adsorbate-free In$_{0.5}$Ga$_{0.5}$As(110), etch step *InF + HF(g) → *InF-F + H (on 1 As) (HF splitting its H-F bond; once the site has reacted with 1 HF), simulation cell of 1.46 nm²; r²SCAN+rVV10 (remark: the alloy is an ordered stand-in; the saddle covers only a later part of the step; charges from the smooth valence density); Bader charge of the reacting In atom at the transition state 1.04 e; Bader charge of the reacting As atom at the transition state -0.62 e; Bader charge of the reacting F atom at the transition state -0.75 e; Bader charge of the reacting H atom at the transition state 0.27 e